Calculations on MgCp2 adsorbed on Si(110), with one H on each top Si atom (coverage 0.80 per nm², intact) with ωB97M-V//r²SCAN+rVV10 (remark: not checked against measurements) yield an adsorption energy (negative if bound) of -0.49 eV.
Calculations on 3C-SiC (F-43m) with Te on 1.56% of the Si sites (7.6×10²⁰ cm⁻³) (periodic array of neutral dopants, at the undoped r2SCAN lattice, site symmetry -43m) with r2SCAN (remark: not checked against measurements) yield a mean nearest-neighbor distance of Te of 2.049 Å, a displacement of Te from the lattice site of 0.00 Å and a mean nearest-neighbor distance of the replaced atom in the undoped host of 1.887 Å.
With HSE06 on r²SCAN geometries, we obtain for an In atom (bonded to 5 O; 3.33 Å from the defect) at interstitial H (charge -1; as a hydroxyl; nearest metals In at 2.6 Å, In at 2.7 Å, In at 2.9 Å, Ga at 3.1 Å and In at 3.3 Å) in underdense amorphous InGaZnO₄ of density 5.53 g/cm³ (remark: such values missed their lab check, which had only other elements; a learned potential made the glass; metals trap two of the electrons, and in HSE06 such forms are almost never as stable as charge +1) a quadrupole coupling C_Q of ¹¹⁵In of -203 MHz.
With optB88-vdW//rev-vdW-DF2, we obtain for an adlayer of RhCp on Rh(211) (cell cross-section 1.07 nm^2) (remark: not checked against measurements) a mean formation energy per adsorbate (0.9 per nm², against Rh(s), CH4(g) and H2(g)) of 4.09 eV, a mean formation energy per adsorbate (1.9 per nm², against Rh(s), CH4(g) and H2(g)) of 4.10 eV, a mean formation energy per adsorbate (2.8 per nm², against Rh(s), CH4(g) and H2(g)) of 4.25 eV and a mean formation energy per adsorbate (3.7 per nm², against Rh(s), CH4(g) and H2(g)) of 4.50 eV.